crystal & space group & system & theory & result \\
\hline
β-indium(III) iodide & - & (001) plane strained biaxially by +3%, remaining dimensions unchanged & PET-MAD-S 1.6+D3(BJ) (machine-learned potential) & energy difference ΔE with respect to the unstrained lattice 4.139 meV atom⁻¹; ⟨σ∥⟩ (tension positive) 0.459 GPa \\
Al2AsSb & R3m & +2.4% shear strain between [0001] and [1-100] & PET-OMat-S (machine-learned potential) & energy difference ΔE with respect to the unstrained lattice 1.318 meV atom⁻¹; shear stress 0.660 GPa \\
orthorhombic calcium titanate & - & uniaxial strain ε = -1% along [001] & PET-MAD-S 1.6 (machine-learned potential) & energy difference ΔE with respect to the unstrained lattice 0.812 meV atom⁻¹; uniaxial normal stress (compression negative) -2.379 GPa \\
orthorhombic ordered GeSe₀.₅S₀.₅ & Pmc2₁ & biaxial ε∥ = -1.2%, (001) plane & rev-vdW-DF2 & energy difference ΔE with respect to the unstrained lattice 2.178 meV atom⁻¹; ⟨σ∥⟩ (tension positive) -1.302 GPa \\
trigonal ordered In₀.₅Ga₀.₅P & P3m1 & biaxial ε∥ = -0.8%, (0001) plane & PBE+D3 & energy difference ΔE with respect to the unstrained lattice 1.416 meV atom⁻¹; ⟨σ∥⟩ (tension positive) -1.235 GPa \\
BaSrRu2O6 & P4/mmm & -1% uniaxial strain along [110] & SevenNet-0 (machine-learned potential) & energy difference ΔE with respect to the unstrained lattice 0.636 meV atom⁻¹; uniaxial normal stress (compression negative) -1.546 GPa \\
B11 ZrAg & - & (100) plane strained biaxially by -1.5%, remaining dimensions unchanged & EAM (force field) & energy difference ΔE with respect to the unstrained lattice 6.591 meV atom⁻¹; ⟨σ∥⟩ (tension positive) -3.564 GPa \\
LaPd5 & P6/mmm & +3% biaxial strain in the (0001) plane, other dimensions held & PET-MAD-S 1.6 (machine-learned potential) & energy difference ΔE with respect to the unstrained lattice 29.44 meV atom⁻¹; ⟨σ∥⟩ (tension positive) 8.003 GPa \\
Bi2Se2Te & - & sheet, -1% biaxial strain in its plane & LDA & energy difference ΔE with respect to the unstrained lattice 1.637 meV atom⁻¹; mean in-plane stress (σxx + σyy)/2 (negative in compression) -0.851 N/m \\
chalcopyrite copper gallium diselenide & - & (001) plane strained biaxially by +1.5%, remaining dimensions unchanged & PBE & energy difference ΔE with respect to the unstrained lattice 4.000 meV atom⁻¹; ⟨σ∥⟩ (tension positive) 1.836 GPa \\
monoclinic ordered Ge₀.₅Si₀.₅O₂ & C2 & biaxial ε∥ = +1.6%, (001) plane & SevenNet-l3i5 (machine-learned potential) & energy difference ΔE with respect to the unstrained lattice 1.741 meV atom⁻¹; ⟨σ∥⟩ (tension positive) 1.049 GPa \\
monoclinic ordered Sn₀.₂₅Ge₀.₇₅S₀.₂₅Se₀.₇₅ & Pm & uniaxial strain ε = +2.4% along [010] & rev-vdW-DF2 & energy difference ΔE with respect to the unstrained lattice 2.138 meV atom⁻¹; uniaxial normal stress (compression negative) 1.177 GPa \\